Simulation summary

At the r2SCAN level, ZrB2 (space group P6/mmm) (AlB2-type structure, in tension along [0001], other stresses relaxed) shows a distance between the Zr-B neighbours that the load stretches most (at 12.5% tensile strain) of 2.686 Å, a distance between the Zr-B neighbours that the load stretches most (at 15% tensile strain) of 2.715 Å, a distance between the Zr-B neighbours that the load stretches most (at 17.5% tensile strain) of 2.746 Å, a distance between the Zr-B neighbours that the load stretches most (at 20% tensile strain) of 2.777 Å, a distance between the Zr-B neighbours that the load stretches most (at 22.5% tensile strain) of 2.809 Å and a distance between the Zr-B neighbours that the load stretches most (at 25% tensile strain) of 2.842 Å.